Calculated properties

When trigonal MoOF in P3m1 is calculated with r2SCAN+U+rVV10, the shear modulus is 45.4 GPa, the Young's modulus is 113 GPa, the Poisson's coefficient ν is 0.24, the crystal density is 5.71 g/cm^3, the bulk modulus B is 41.2 GPa and the A^U is 7.3.